Calculated properties

crystal; case; functional; remark; result
HCOOH adsorbed on Ru(0001) precovered with 5.9 CO per nm²; 1.02 nm² cell; rev-vdW-DF2; this method missed its lab check on clean surfaces; "adsorbate binding energy (negative = attractive) -1.05 eV; change in adsorption energy relative to the clean surface (positive = weaker binding) -0.21 eV"
the gas-phase ligand exchange SiCl(CH3)3 + AlH3 → SiHCl(CH3)2 + AlH2(CH3); -; ωB97X-D3(BJ); -; "entropy of reaction at 298 K and 1 bar 36.3 J/(mol K); zero-point energy correction to the reaction enthalpy 2.6 kJ/mol"
bare monoclinic HfO2(-111) slab; one impact of a neutral 75 eV Ar atom, incident along the normal, aimed at a point 0.1 Å from the highest Hf atom, on a line that passes 1.69 Å from O at the top and 0.10 Å from Hf 0.9 Å below the top, slab at 0 K, depths below the host's highest atom, negative above it; r2SCAN molecular dynamics; "the pseudopotentials make the closest collision's repulsion too high; one trajectory, not a mean"; "distance between the projectile and the closest atom at time 0.7 fs 3.90 Å; distance between the projectile and the closest atom at time 4.1 fs 3.33 Å; distance between the projectile and the closest atom at time 7.5 fs 2.79 Å; distance between the projectile and the closest atom at time 10.9 fs 2.31 Å; distance between the projectile and the closest atom at time 14.4 fs 1.83 Å; distance between the projectile and the closest atom at time 19.3 fs 1.26 Å"
AsN⁻(g) → As⁻(g) + N(g); parent molecule: arsenic mononitride; ωB97M-V//ωB97X-D3(BJ); not checked against measurements; reaction energy for dissociation at 0 K 4.29 eV
amorphous SiO2 with a methylated surface, used as a model of SiOCH, having 2.8 Si-CH3 and 1.4 OH per square nanometer; reaction CoCp(CO)2 → Co(C5H5)(CO)* + CO (CoCp(CO)2 = dicarbonyl(cyclopentadienyl)cobalt), simulation cell cross-section 1.45 nm²; ωB97M-V//r2SCAN+rVV10; "r2SCAN+rVV10 missed its lab check on barriers; one patch of a glass that a learned potential made; the slab may have a lower form"; "activation energy from the adsorbed state 1.85 eV; apparent activation energy relative to the separated reactants 1.03 eV"
perovskite SrTiO3 with 1 V_Sr + 1 V_O per 4 f.u.; most stable configuration found, fully relaxed, P1 symmetry, pseudocubic a ≤ b ≤ c; r2SCAN+rVV10; not checked against measurements; "lattice constant a 3.795 Å; lattice parameter b 3.949 Å; lattice parameter c 3.952 Å; unit-cell volume per formula unit (V/Z) 59.22 Å3; mean interoctahedral B–X–B bond angle 159.9 °; maximum deviation from 90° of the angles between lattice vectors 0.3 °"
gaseous NbFCl3; name: trichlorofluoroniobium; binary-encounter-Bethe (BEB) theory on Hartree-Fock orbitals with an ωB97M-V threshold; "not checked against measurements; Hartree-Fock's electronic state may differ from DFT's"; "electron-impact ionisation rate coefficient for Maxwellian electrons at kT = 2 eV 2.3e-16 m³/s; electron-impact ionisation rate coefficient for Maxwellian electrons at kT = 3 eV 2e-15 m³/s; electron-impact ionisation rate coefficient for Maxwellian electrons at kT = 5 eV 1.5e-14 m³/s; electron-impact ionisation rate coefficient for Maxwellian electrons at kT = 10 eV 8.4e-14 m³/s"
Si(111), with one H on each top Si atom; reaction Si-H* + AlMe2(OiPr) → Si-AlMe(OiPr)* + CH4 (ligand exchange on a hydrogen-ended surface), 1.15 nm² cell; transition-state theory on HSE06-D3(BJ)//r2SCAN+rVV10 with a CCSD(T) cluster correction; not checked against measurements; "log10(k_f/s⁻¹) at 100 °C starting from the adsorbed pre-reaction complex -7.9; log10(k_f/s⁻¹) at 200 °C starting from the adsorbed pre-reaction complex -3.8; log10(k_f/s⁻¹) at 300 °C starting from the adsorbed pre-reaction complex -1.1; log10(k_f/s⁻¹) at 400 °C starting from the adsorbed pre-reaction complex 0.7"